Simulation summary

Ga-Zn-O in the amorphous phase (Ga:Zn at. ratio 1:2), O atom (bonded to 2 Ga and 1 Zn at 1.83 to 1.96 Å), defect-free quenched configuration #4; LAK on r2SCAN geometries (remark: such values missed their lab check; a learned potential made the glass); ¹⁷O quadrupolar coupling constant C_Q: 5.26 MHz
Ga-Zn-O in the amorphous phase (Ga:Zn at. ratio 1:1), O atom (bonded to 1 Ga and 3 Zn at 1.85 to 2.28 Å), defect-free quenched configuration #4; r2SCAN with semicore states (remark: such values missed their lab check; a learned potential made the glass); ¹⁷O quadrupolar coupling constant C_Q: 4.40 MHz
InGaZnO4 (amorphous, low density, 5.24 g/cm³), O atom (bonded to 2 In and 2 Zn; 3.01 Å from the defect) at an O vacancy with one H 3.9 Å away (charge -1; as H on metal; the missing O was bonded to 2 In and 1 Ga; the metals nearest to the vacant site are In at 1.6 Å, In at 2.0 Å, In at 2.9 Å, In at 3.5 Å and Ga at 3.5 Å); r2SCAN (remark: such values missed their lab check; a learned potential made the glass; metals trap two of the electrons, and in HSE06 such forms are almost never as stable as charge +1); ¹⁷O quadrupolar coupling constant C_Q: 3.73 MHz; quadrupolar asymmetry: 0.56
amorphous Ga-Zn oxide (Ga:Zn = 2:1), O atom (bonded to 3 Ga; 3.13 Å from the defect) at interstitial H (charge +1; as a hydroxyl; nearest metals Ga at 2.3 Å, Zn at 2.6 Å, Zn at 2.6 Å, Ga at 3.0 Å and Zn at 3.3 Å); r2SCAN (remark: such values missed their lab check; a learned potential made the glass); ¹⁷O quadrupolar coupling constant C_Q: 5.96 MHz; quadrupolar asymmetry: 0.61
In-Ga-O in the amorphous phase (In:Ga at. ratio 3:1), O atom (bonded to 3 In at 2.06 to 2.09 Å) (the higher in coupling of 2 such), defect-free quenched configuration #7; LAK on r2SCAN geometries (remark: such values missed their lab check; a learned potential made the glass); ¹⁷O quadrupolar coupling constant C_Q: 5.03 MHz
amorphous mixed oxide of indium, gallium and zinc in the atomic proportions 2:1:3, O atom (bonded to 2 In and 1 Ga at 1.83 to 2.13 Å), defect-free quenched configuration #3; LAK on r2SCAN geometries (remark: such values missed their lab check; a learned potential made the glass); ¹⁷O quadrupolar coupling constant C_Q: 5.12 MHz
Ga-Zn-O in the amorphous phase (Ga:Zn at. ratio 5:1), O atom (bonded to 3 Ga; 2.50 Å from the defect) at an O vacancy (charge +2; the missing O was bonded to 3 Ga; nearest metals Ga at 1.9 Å, Ga at 2.2 Å, Ga at 2.3 Å, Ga at 3.0 Å and Ga at 3.5 Å); r2SCAN (remark: such values missed their lab check; a learned potential made the glass); ¹⁷O quadrupolar coupling constant C_Q: 4.41 MHz; quadrupolar asymmetry: 0.89
amorphous mixed oxide of indium, gallium and zinc in the atomic proportions 2:1:1, O atom (neighbours Zn at 1.93 Å (which has 4 O), In at 2.09 Å (6 O), In at 2.13 Å (5 O); 2.51 Å from the defect) at an O vacancy with one H 2.6 Å away (charge -1; as H on metal; the missing O was bonded to 2 In and 2 Zn; the metals nearest to the vacant site are Zn at 1.6 Å, In at 1.9 Å, In at 2.1 Å, Zn at 2.5 Å and Zn at 3.5 Å); r2SCAN (remark: such values missed their lab check; a learned potential made the glass; metals trap two of the electrons, and in HSE06 such forms are almost never as stable as charge +1); ¹⁷O quadrupolar coupling constant C_Q: 4.30 MHz; quadrupolar asymmetry: 0.26
amorphous mixed oxide of indium, gallium and zinc in the atomic proportions 1:3:2, O atom (bonded to 1 Ga and 3 Zn; 2.84 Å from the defect) at an O vacancy (charge 0; the missing O was bonded to 2 Ga and 2 Zn; nearest metals Zn at 1.5 Å, Ga at 1.5 Å, Zn at 2.3 Å, Ga at 2.3 Å and Ga at 3.5 Å); r2SCAN (remark: such values missed their lab check; a learned potential made the glass); ¹⁷O quadrupolar coupling constant C_Q: 2.66 MHz; quadrupolar asymmetry: 0.78
In-Zn-O in the amorphous phase (In:Zn at. ratio 1:2), O atom (bonded to 1 In and 3 Zn; 3.07 Å from the defect) at an O vacancy with one H 2.9 Å away (charge -1; as H on metal; the missing O was bonded to 4 Zn; the metals nearest to the vacant site are Zn at 1.5 Å, Zn at 1.6 Å, Zn at 1.8 Å, Zn at 2.3 Å and Zn at 3.2 Å); r2SCAN (remark: such values missed their lab check; a learned potential made the glass; it may ionize in a larger cell; metals trap two of the electrons, and in HSE06 such forms are almost never as stable as charge +1); ¹⁷O quadrupolar coupling constant C_Q: -3.14 MHz; quadrupolar asymmetry: 0.26
amorphous mixed oxide of indium, gallium and zinc in the atomic proportions 5:1:6, O atom (bonded to 2 In and 2 Zn; to 1 In and 2 Zn without the defect; 3.12 Å from the defect) at an O vacancy with one H 2.7 Å away (charge -1; as H on metal; the missing O was bonded to 1 In, 1 Ga and 1 Zn; the metals nearest to the vacant site are Ga at 1.6 Å, Zn at 1.7 Å, In at 2.3 Å, Zn at 3.2 Å and Zn at 3.7 Å); r2SCAN (remark: such values missed their lab check; a learned potential made the glass; it may ionize in a larger cell; metals trap two of the electrons, and in HSE06 such forms are almost never as stable as charge +1); ¹⁷O quadrupolar coupling constant C_Q: 2.93 MHz; quadrupolar asymmetry: 0.68
In-Ga-O in the amorphous phase (In:Ga at. ratio 1:5), O atom (bonded to 1 In and 2 Ga; 3.17 Å from the defect) at interstitial H (charge +1; as a hydroxyl; nearest metals Ga at 2.3 Å, Ga at 2.5 Å, In at 2.8 Å, Ga at 2.8 Å and In at 3.3 Å); r2SCAN (remark: such values missed their lab check; a learned potential made the glass; includes a lasting rearrangement of the glass); ¹⁷O quadrupolar coupling constant C_Q: 6.17 MHz; quadrupolar asymmetry: 0.73
Ga-Zn-O in the amorphous phase (Ga:Zn at. ratio 1:5), O atom (neighbours Zn at 1.93 Å (which has 4 O), Zn at 1.98 Å (4 O), Zn at 1.99 Å (3 O), Zn at 2.23 Å (4 O); 3.94 Å from the defect) at an O vacancy (charge +2; the missing O was bonded to 4 Zn; nearest metals Zn at 2.0 Å, Zn at 2.2 Å, Zn at 2.6 Å, Zn at 2.9 Å and Zn at 3.3 Å); r2SCAN (remark: such values missed their lab check; a learned potential made the glass); ¹⁷O quadrupolar coupling constant C_Q: -2.09 MHz; quadrupolar asymmetry: 0.57
In-Ga-O in the amorphous phase (In:Ga at. ratio 2:1), O atom (bonded to 2 In and 1 Ga; 2.94 Å from the defect) at an O vacancy holding one H (charge -1; as H on metal; the missing O was bonded to 4 In; nearest metals In at 2.0 Å, In at 2.2 Å, In at 2.4 Å, In at 2.6 Å and Ga at 3.4 Å); r2SCAN (remark: such values missed their lab check; a learned potential made the glass; it may ionize in a larger cell; metals trap two of the electrons, and in HSE06 such forms are almost never as stable as charge +1; includes a lasting rearrangement of the glass); ¹⁷O quadrupolar coupling constant C_Q: 4.20 MHz; quadrupolar asymmetry: 0.46
amorphous In-Zn oxide (In:Zn = 1:5), O atom (bonded to 1 In and 2 Zn at 1.90 to 2.09 Å), defect-free, quenched sample 3; r2SCAN with semicore states (remark: such values missed their lab check; a learned potential made the glass); ¹⁷O quadrupolar coupling constant C_Q: 2.54 MHz
amorphous In-Zn oxide (In:Zn = 5:1), O atom (bonded to 3 In at 2.03 to 2.21 Å), defect-free, quenched sample 4; r2SCAN with semicore states (remark: such values missed their lab check; a learned potential made the glass); ¹⁷O quadrupolar coupling constant C_Q: 3.40 MHz